1. C₈H₆O₅Pb (space group P2₁/c): r2SCAN+rVV10 shifted to the HSE06 gap static refractive index n(0) 1.88, ε_inf 3.54, n(589 nm) 1.94, Δn(λ → ∞) 0.316, birefringence at 589 nm 0.374, V_d 19
2. Na3CrTi2S6 (space group C2/m): DFT (r2SCAN) (ρλ)_max (worst transport axis) 530 ×10⁻¹⁶ Ω m², degree of spin polarization of the current -100 %
3. CsV2Cl6 (space group C2/m): r2SCAN+U+rVV10 magnetization 0.22 T, spin polarization P at the Fermi energy 100 %
4. Zn₃AuPd₄ (space group P4/mmm): DFT (r2SCAN) B_0 161 GPa